First-principles data

ferroelectric orthorhombic hafnia by PBE0 => calculated bandgap 6.85 eV; vs measured: HfO2 (amorphous): band gap = 5.7 eV (electron energy loss spectroscopy)